crystal; symmetry; case; method; remark; result
Si(110) surface with all other sites capped by H; -; band of the Si-H stretch of SiH bonded to three Si (3 modes per cell) at the reacting site before the step SiH2Cl* → SiH* + HCl(g) (at two bonded surface atoms (Si-SiH2Cl and Si-H)), 1.3 nm² cell; DFT (PBEsol); -; intensity-weighted mean harmonic frequency 2077 cm⁻¹
α-quartz silicon dioxide; #154; C–N complex (CO–NO), charge 0, C1 symmetry, local vibrational mode: the highest of 2, in a phonon gap; RPBE at r²SCAN's lattice; its lab check passed, but had no case like this; harmonic frequency ω 943 cm⁻¹
amorphous Si3N4 with 4.3 F and 4.3 NH per nm²; -; "band of the antisymmetric Si-N stretch of NH bonded to two Si (mixed with the bend of NH bonded to two Si; one mode per cell), 1.2 nm² cell"; rev-vdW-DF2; "such values missed their lab check in r2SCAN+rVV10; one small patch, and a learned potential made the glass"; harmonic frequency ω 934 cm⁻¹
clean (-111) surface of HfO2 in the monoclinic phase; -; "band of the skeletal bend at Hf bonded to three Cl and two O (mixed with the antisymmetric Hf-O stretch of O bonded to four Hf; antisymmetric Hf-O stretch of O bonded to three Hf; the lower in wavenumber of 2 such; one mode per cell) at the reacting site after the step HfCl4 → HfCl3* + Cl*, 1.3 nm² cell"; rev-vdW-DF2; "such values missed their lab check in r2SCAN+rVV10; the product may have lower forms; less sure, as it couples to atoms that were held"; harmonic frequency ω 447 cm⁻¹